[DFT-HSE06] NbW3Co8 (space group P-4m2): electronic DOS in a window of about ±0.4 eV centered on the Fermi energy = 0.490 states/eV per atom, electron spin polarization in an energy window around E_F = 1.47 %, maximum atom-resolved spin moment = 2.112 Bohr magnetons
[MACE-MPA-0 (machine-learned potential)] PdCu4Ag (space group F-43m): volume per atom = 14 Å³ per atom
[DFT-PBEsol] TiNbRu2Co2 (space group Imm2), +1.5% (010) biaxial strain: electronic DOS in a window of about ±0.2 eV centered on the Fermi energy = 1.239 states/eV per atom, E_strained − E_unstrained = 7.382 meV atom⁻¹, mean biaxial stress (tension positive) = 5.748 GPa
[DFT-HSE06] Gd2Cu2In (space group P4/mbm): calculated bandgap energy = 0.0 eV
[r²SCAN+SOC] Co2Pt7 (space group P-31m): electronic DOS in a window of about ±0.2 eV centered on the Fermi energy = 0.820 states/eV per atom, maximum atom-resolved spin moment = 2.188 Bohr magnetons, maximum absolute local orbital moment = 0.105 Bohr magnetons
[DFT-r2SCAN] antiperovskite Ti3InN, -1.6% axial strain in the [001] direction: volume per atom = 15 Å³ per atom
[TM] Al5Sb4As (space group R-3m): E_f = 0.0 eV/atom
[HSE06+BSE] C6H16B2Cl4N2 (space group P-1), (001) biaxial strain, ε_∥ = +4.5%, ε_⊥ = 0: electron–hole binding energy of the lowest direct excitonic state = 1.819 eV, excitation energy of the lowest-lying bright excitonic state = 5.896 eV, refractive index at 589 nm including excitonic effects = 1.666
[DSH] CdHgZn2S4 (space group I-42m): calculated bandgap energy = 2.3 eV
[HISS] Lu9ZnGa2 (space group Cmmm), constrained to the Y9ZnGa2 lattice: electronic DOS in a window of about ±0.4 eV centered on the Fermi energy = 0.790 states/eV per atom
[rev-vdW-DF2] Sn3SSe3Te2 (space group P3m1), P3m1 order with 0% unlike pairs: E_f = -0.3 eV/atom
[N12-SX] Li3AcBi2 (space group P-3m1): calculated bandgap energy = 0.3 eV
[r²SCAN+SOC] LaY2O4 (space group Cmcm), +1.5% (001) biaxial strain (remark: doubtful: the average over energy may be far from the value at the Fermi level itself, and can even change the other way): electronic DOS in a window of about ±0.4 eV centered on the Fermi energy = 0.248 states/eV per atom
[WC] Ti5Ru3 (space group Im-3m): volume per atom = 15 Å³ per atom
[DFT-r2SCAN] BaAl2HfO6 (space group R32): E_f = -3.1 eV/atom
[DFT-HSE06] scheelite LuNbO4, +2.4% (001) biaxial strain: conduction-band effective mass = 2.12 m_e
[DFT-HSE06] Ba4Zn2PNAs2 (space group Pm), -0.5% (001) biaxial strain: calculated smallest direct gap = 1.165 eV
[CHGNet 0.3.0 (machine-learned potential)] Yb3InC (space group Pm-3m), -1% axial strain in the [111] direction: E_strained − E_unstrained = 0.341 meV atom⁻¹, longitudinal stress in uniaxial tension (+) or compression (−) = -0.417 GPa
[r²SCANh] Mg4Sn3S7 (space group Imm2), under an applied pressure of 1 GPa: calculated bandgap energy = 0.7 eV
[DFT-HSE06] kesterite-type Cu2ZnSnS4, +1.6% (110) biaxial strain: calculated smallest direct gap = 1.434 eV
[HSE06+D3] OsHBr2Cl4 (space group C2/m): net spin moment = 0.4 μB/atom
[DFT-PBEsol] CoPtNi6Si8 (space group Pm), -3% biaxial strain in the (001) plane: electronic DOS in a window of about ±0.4 eV centered on the Fermi energy = 0.266 states/eV per atom, E_strained − E_unstrained = 17.25 meV atom⁻¹, mean biaxial stress (tension positive) = -7.625 GPa
[HSE06+D3(BJ)] C5H3Br2N (space group Fmm2): volume per atom = 14 Å³ per atom
[SOGGA] In2Al4As5Bi (space group P3m1): E_f = -0.1 eV/atom